Crystal	Space group	Functional	Remark	Enthalpy of formation [eV per atom]
Li3HF2	P-3m1	rev-vdW-DF2	-	-2.2
ZnIn2HfO6	R3	DFT (PBEsol)	-	-2.1
V4Se4BrCl3	Cm	HSE06+D3(BJ)	-	-1.3
Hg2TeSe	Pmn21, no. 31	rVV10	-	-0.1
SnPSe	Immm	PET-OMat-S (machine-learned potential)	-	0.0
La2Ag	I4/mmm	hybrid DFT (HSE06)	doubtful: it includes the strain energy of another functional's geometry	-0.1
RuAu	P-3m1, no. 164	hybrid DFT (HSE06)	-	0.2
AgAuSn4Bi6	P1, no. 1	PET-MAD-S 1.6 (machine-learned potential)	-	0.1